Calculated properties

## Re3B (Cmcm), +3% uniaxial strain along [010], other dimensions held
GGA-PBE results
density of states within about 0.2 eV of the Fermi level: 0.565 states/eV per atom
energy relative to the unstrained cell: 18.79 meV/atom
uniaxial stress, positive in tension: 15.50 GPa